First-principles data

We ran transition-state theory on r²SCAN+rVV10 (no better than guessing on published processes) on the initial uptake of tricarbonyl(trimethylenemethane)ruthenium after the inhibitor trimethoxy(propyl)silane (100 Pa; a full layer wherever it stays) on Cu2O(100) with 5.6 bridging OH per nm² (a model of copper's native oxide) versus amorphous SiO2 with 4.1 OH per nm² (precursor at 10 Pa) (remark: this method missed its lab check on sticking probabilities; first steps on ideal surfaces, not a film's selectivity; one patch of a glass that a learned potential made; the limits are for a further step that takes 1 s or no time; the reference surface relaxed to a lower form; the slab has a lower form; this approach missed its lab check on selectivity; uptake on oxidised Cu may be too low) and found that its lower limit of log10 of the uptake rate on oxidised Cu over that on SiO$_2$ at 150 °C is -3.8, its lower limit of log10 of the uptake rate on oxidised Cu over that on SiO$_2$ at 250 °C is -3.2, its lower limit of log10 of the uptake rate on oxidised Cu over that on SiO$_2$ at 350 °C is -2.7, its upper limit of log10 of the uptake rate on oxidised Cu over that on SiO$_2$ at 150 °C is 0.0, its upper limit of log10 of the uptake rate on oxidised Cu over that on SiO$_2$ at 250 °C is 1.6 and its upper limit of log10 of the uptake rate on oxidised Cu over that on SiO$_2$ at 350 °C is 3.5.